{"compound": "wurtzite AlN", "system": "calcium-zirconium pair (Ca_Al–Zr_Al), charge -1, spin 1/2, about Cs symmetry, nucleus: Ca with 4 N at 2.19 to 2.26 Å, part of the defect, 3.23 Å from the atom with the most spin", "method": "HSE06", "⁴³Ca quadrupolar coupling constant C_Q [MHz]": -1.30, "η": 0.57, "N↑ − N↓ in the atom's Voronoi cell [electrons]": 0.030, "atomic p spin population ρ_p (PAW sphere) [electrons]": 0.001, "integrated d spin density inside the atomic PAW sphere [electrons]": 0.016}
{"compound": "a C dangling bond (backed by three Si, a C adatom over a second-layer C) near the interface of SiO2 on the polar faces of 4H-SiC", "system": "0.5 Å into the amorphous SiO2 from interface 1, the Si face, (0001), of 4H-SiC against SiO2, total charge 0, reaction: C• + HF → C-F + H", "method": "RPBE", "remark": "one path at one site in one model; the released atom ends up bonded, not free; an end point may not be fully relaxed; the path dips below its start; not checked against measurements", "ΔE = E_final − E_initial [eV]": -0.11}
{"compound": "α-SiO2 (cristobalite) (101) with 4.9 surface Si-CH3 moieties per nm²", "system": "etch step (*O)3Si(CH3) + HF(g) + H2O(g) → (*O)2SiF(CH3) + *OH + H2O(g) (HF breaking the Si-O back bond, with H2O as the proton's relay), computational cell spanning 1.63 nm² in the surface plane", "method": "r2SCAN+rVV10", "newly formed Si–F bond distance in the product state [angstrom]": 1.62, "newly formed O–H bond distance in the product state [angstrom]": 0.96}
{"compound": "amorphous GaZnO_x (Ga/Zn = 5/1)", "system": "O atom (bonded to 3 Ga; 2.81 Å from the defect) at an O vacancy with one H 2.2 Å away (charge -1; as H on metal; the missing O was bonded to 2 Ga and 1 Zn; the metals nearest to the vacant site are Ga at 1.4 Å, Ga at 1.6 Å, Zn at 2.4 Å, Ga at 2.7 Å and Zn at 3.1 Å)", "method": "HSE06 on r2SCAN geometries", "remark": "such values missed their lab check; a learned potential made the glass; metals trap two of the electrons", "¹⁷O NMR quadrupolar coupling parameter C_Q [MHz]": 5.47}
{"compound": "Si(001)-(2×1) surface terminated with hydrogen except at the reaction site", "system": "band of the antisymmetric Ge-H stretch of GeH3 bonded to Si (2 modes per cell) at the reacting site after the step Ge2H6(g) → GeH3* + GeH3* (at the two atoms of one dimer (bare Si and bare Sn)), cell covering 2.4 square nanometres", "method": "r2SCAN+rVV10", "remark": "the product may have lower forms", "⟨d⟩ of the stretching bonds [angstrom]": 1.531, "bond-projected interatomic force constant in Cartesian coordinates [eV/Å²]": 15.6}
{"compound": "layered hexagonal phase of AlN containing zinc at 16.7% and silicon at 16.7% of the cation sites, constrained to stay flat", "system": "on a wurtzite-phase (0001) template at +3% epitaxial strain, single quasirandom Al32Zn8Si8N48 supercell", "method": "r2SCAN+rVV10", "Al effective coordination number": 3.9, "mean Al bond length [angstrom]": 1.884, "Zn effective coordination number": 4.0, "mean Zn bond length [angstrom]": 1.992, "Si effective coordination number": 3.7, "mean Si bond length [angstrom]": 1.766}
{"compound": "amorphous indium gallium zinc oxide with an atomic ratio of In:Ga:Zn = 3:2:1", "system": "Zn atom (bonded to 4 O and 1 H; to 5 O without the defect; 1.88 Å from the defect) at an O vacancy with one H 3.5 Å away (charge -1; as H on metal; the missing O was bonded to 1 Ga and 3 Zn; the metals nearest to the vacant site are Zn at 1.5 Å, Ga at 1.7 Å, Zn at 2.0 Å, In at 3.3 Å and Ga at 3.5 Å)", "method": "r²SCAN", "remark": "not checked against measurements; a learned potential made the glass; metals trap two of the electrons, and in HSE06 such forms are almost never as stable as charge +1; without the cell's charged background, about 0.2 eV higher per unit of positive charge; with the core hole its sign may differ", "Zn 1s binding energy shift without final-state effects, relative to the Zn average in the defect-free film [eV]": 0.18, "Zn 1s binding energy shift in the initial-state approximation, relative to the same atom without the defect [eV]": 0.67}
{"compound": "the reaction Ru(chd)(CO)2* → Ru(chd)(CO)* + CO* on Ru(10-11)", "system": "chd: 1,3-cyclohexadiene", "method": "harmonic transition-state theory on rev-vdW-DF2", "remark": "this method missed its lab check on barriers; an adsorbate's ring lies on the surface, and has nearly left its metal; no saddle was found on the path", "common logarithm of the rate constant of the back reaction in s⁻¹ per site, at 300 °C and unit coverages": 5.7}
{"compound": "gaseous ScCl3(CO)", "system": "name: carbonyltrichloroscandium", "method": "G0W0@ωB97X-D3(BJ)//ωB97X-D3(BJ)", "remark": "not checked against measurements", "binding energy of occupied level 1 counted down from the HOMO, degenerate levels counted once [eV]": 11.5, "binding energy of occupied level 2 counted down from the HOMO, degenerate levels counted once [eV]": 12.0, "binding energy of occupied level 3 counted down from the HOMO, degenerate levels counted once [eV]": 12.6, "binding energy of occupied level 4 counted down from the HOMO, degenerate levels counted once [eV]": 13.1, "binding energy of occupied level 5 counted down from the HOMO, degenerate levels counted once [eV]": 16.9, "binding energy of occupied level 6 counted down from the HOMO, degenerate levels counted once [eV]": 18.7}
{"compound": "β-Si3N4(0001) (6.0 NH2/nm², 6.0 NH/nm²)", "system": "C atom (in a molecule with no bond to the surface; bonded to 3 H and C; one of 6 alike) of intact adsorbed W(NtBu)2(NMe2)2, surface coverage 0.67 nm⁻²", "method": "r2SCAN ΔSCF on r2SCAN+rVV10 geometries", "remark": "its lab check passed, but had no case like this", "C 1s binding energy (referenced to the vacuum level of the adsorbate-free surface, calibrated to one measured line) [eV]": 289.08}
{"compound": "HfSiO4", "space_group": "I41/amd", "system": "Sn on Hf's site, charge -1, spin 1/2, about D2d symmetry, nucleus: Hf with 8 O at 2.08 to 2.32 Å, 3.61 Å from the atom with the most spin, mean of 4 alike", "method": "PBEsol on HSE06 geometries", "remark": "this charge is never the stable one; the isotropic part lacks core polarization", "isotropic hyperfine coupling constant of ¹⁷⁷Hf [MHz]": -0.83, "¹⁷⁷Hf dipolar HFC A_dip (A∥ = A_iso + 2A_dip) [MHz]": 0.01}
{"compound": "layer of N adatoms on Al/Ir-terminated IrAl(110)", "system": "5.9 N/nm²", "method": "RPBE on rescaled rev-vdW-DF2 geometries", "remark": "the same calculation in rev-vdW-DF2 missed its lab check on pure metals; the layer reconstructs the surface, and other reconstructions may be lower; metastable, as a structure with two adatoms bonded lies lower", "integral adsorption energy per N atom relative to gaseous NH3 − 3/2 H2, negative if exothermic [eV]": 1.65}
{"compound": "amorphous ZrF4", "system": "reaction Zr(C2H5)3* + F* + C2H6(g) → Zr(C2H5)4* + HF(g) at a top Zr atom (originally bonded to 6 F), 1.39 nm² cell", "method": "RPBE//r2SCAN+rVV10", "remark": "not checked against measurements; one site of one small amorphous model", "ligand-uptake reaction energy [eV]": 3.34}
{"compound": "Al(N(CH3)2)Cl2 adsorbed on Al/Cu-terminated θ-CuAl2(101)", "method": "rev-vdW-DF2", "remark": "this method missed its lab check on binding energies", "free energy of adsorption with harmonic vibrational contributions at 200 °C and 10 Pa [eV]": -0.74, "free energy of adsorption with harmonic vibrational contributions at 300 °C and 10 Pa [eV]": -0.46, "free energy of adsorption with harmonic vibrational contributions at 400 °C and 10 Pa [eV]": -0.19}
{"compound": "one Cd atom on free-standing monolayer 1H-MoTe2 with one Te vacancy in the upper face", "system": "where it lands from above, in a periodic sheet of 62 atoms", "method": "HSE06+rVV10 on r2SCAN+rVV10 geometries", "absolute HOMO level on the vacuum scale, atom side [eV]": -5.18, "lowest unoccupied level relative to vacuum on the atom side [eV]": -3.87}
{"compound": "clean Cu(111)", "system": "surface Cu atom (bonded to H and 9 Cu, and to Sb of the adsorbate; 0.1 Å above the adsorbate-free surface's top heavy atom; one of 2 alike) beside reacted SbH3 (split into H2Sb (on Cu) and H (on Cu)), surface coverage 1.14 nm⁻²", "method": "r2SCAN on r2SCAN+rVV10 geometries", "remark": "other products may be lower", "ground-state Bader charge of Cu [e]": 0.03, "Cu Bader charge (core-hole state, incl. hole charge) [e]": 0.54, "range of initial-state Cu 2p3/2 core-level shifts among like atoms (max − min) [eV]": 0.11}
{"compound": "the reaction Al(CH3CH(CH2)CH3)(EtCp)* → Al(CH3CH(CH2)CH3)* + (EtCp)* on Al-terminated Ni2Al3(10-11)", "method": "rev-vdW-DF2", "remark": "this method missed its lab check; an adsorbate's ring lies on the surface, and has nearly left its metal; no saddle, as the path falls straight to the products", "energy of the highest point on the proposed path relative to the adsorbed reactant [eV]": 0.16}
{"compound": "the aqueous cleavage of the Ge-Ge bond of GeH(OH)2-GeH3 (a cluster model of germanium) by OH⁻ with N(CH3)4⁺", "system": "3 further explicit waters, etchant at 1 mol/L, its parts already together, associative path", "method": "ωB97M-V/SMD//B3LYP-D4", "remark": "this method missed its lab check", "relative Gibbs energy of the pre-reactive complex (25 °C, separated reactants as zero) [kJ mol⁻¹]": 4.3, "Gibbs activation energy ΔG‡ of TS1 measured from the separate reactants (2 H transfers with formation of the Ge-O bond, 25 °C) [kJ mol⁻¹]": 33.4, "relative free energy ΔG of the adduct IM1 at 25 °C (separated reactants taken as zero) [kJ mol⁻¹]": 15.6, "free energy of the second transition state (Ge–Ge bond breaking) with respect to the isolated reactants at 25 °C [kJ mol⁻¹]": 52.1, "ΔG(IM2) relative to isolated reactants (bond cleaved, new group on central atom, T = 25 °C) [kJ mol⁻¹]": 40.5, "relative Gibbs energy of the third transition state (hydrogen transfer, 25 °C, separated reactants = 0) [kJ mol⁻¹]": 65.9}
{"compound": "diamond-cubic Ge", "system": "silicon-oxygen pair (Si_Ge–O_i), at the measured lattice, charge 0, Cs symmetry, atom: the defect's O, with 1 Si and 1 Ge as neighbours", "method": "r²SCAN", "ω_E (stiffest axis, all other atoms clamped) [cm⁻¹]": 915, "Einstein wavenumber along the intermediate principal axis (all other atoms fixed) [cm⁻¹]": 285, "Einstein wavenumber along the softest principal axis (all other atoms fixed) [cm⁻¹]": 129}
{"compound": "free-standing (111) slab of polar orthorhombic (Pca21) ZrO2 with 6 cation layers", "system": "polar axis c, with 1 × (OH⁻ added on the positive face and H⁺ added on the negative face), doped with 1 Ge for Zr per 46 Å² cell, dopants in the outermost cation layer at the polarization's negative face", "method": "r2SCAN+rVV10", "remark": "not checked against measurements; includes a lasting rearrangement of the host", "mean doping-induced bond-vector change in cation layer 1 from the positive polar face [angstrom]": 0.00, "mean doping-induced bond-vector change in cation layer 2 from the positive polar face [angstrom]": 0.01, "mean doping-induced bond-vector change in cation layer 3 from the positive polar face [angstrom]": 0.01, "mean doping-induced bond-vector change in cation layer 4 from the positive polar face [angstrom]": 0.03, "mean doping-induced bond-vector change in cation layer 5 from the positive polar face [angstrom]": 0.14, "mean doping-induced bond-vector change in cation layer 6 from the positive polar face [angstrom]": 0.45}
{"compound": "antiparallel AbbA CbbC stacking of bilayer GaSe-prototype AlSe", "system": "atomic planes listed from the bottom, A/B/C for anions and a/b/c for cations", "method": "rev-vdW-DF2", "remark": "not checked against measurements", "valence band edge referenced to the upper vacuum level [eV]": -5.773, "conduction band minimum relative to the top vacuum level [eV]": -4.076}
{"compound": "O vacancy near the interface of SiO2 on Si3N4 (model 2)", "system": "site in the amorphous SiO2 film, 2.2 Å off interface 1, CN = 2 (Si)", "method": "HSE06", "remark": "one site in one model", "total spin magnetic moment (q = 0) [μ_B]": 0.00, "shortest Si-Si distance across the vacancy in charge state 0 [angstrom]": 2.58}
{"compound": "HfZrO4", "space_group": "Pc, #7", "system": "aluminum-lanthanum pair (Al_Zr–La_Hf), polar orthorhombic phase, Hf and Zr in alternate (001) planes, charge -1, spin 1/2, about C1 symmetry, nucleus: Hf with 7 O at 2.05 to 2.20 Å, 3.27 Å from the atom with the most spin", "method": "HSE06", "remark": "this charge is never the stable one", "N↑ − N↓ in the atom's Voronoi cell [electrons]": -0.005, "integrated d spin density inside the atomic PAW sphere [electrons]": -0.004}
{"compound": "zero-bias MIM junction of FE Hf0.5Zr0.5O2(001) (Pca2_1) with Mo(110) on both sides", "system": "8 cation planes, ordered alloy film, bcc Mo strained in-plane to the film, monodomain with abrupt interfaces, P from cubic fluorite, up-polarized (bottom to top), one interstitial H between planes 2 and 3 of cations from the bottom, density one per 79 Å², neutral cell, planes numbered from the interface P points away from", "method": "r2SCAN+rVV10", "remark": "not checked against measurements", "mean cation Bader charge q_Bader in cation plane 1 [e]": 2.42, "mean cation Bader charge q_Bader in cation plane 2 [e]": 2.66, "mean cation Bader charge q_Bader in cation plane 3 [e]": 2.67, "mean cation Bader charge q_Bader in cation plane 4 [e]": 2.67, "mean cation Bader charge q_Bader in cation plane 5 [e]": 2.67, "mean cation Bader charge q_Bader in cation plane 6 [e]": 2.67}